Formula  Symmetry  Case  Method  Remark  Defect formation enthalpy ΔH_f [eV]
orthorhombic Al3TaTi2  Cmmm  neutral V_{Ti} center, relative to the pure elements, supercell of 36 atoms  HSE06 hybrid DFT  doubtful: it includes the strain energy of another functional's geometry  2.5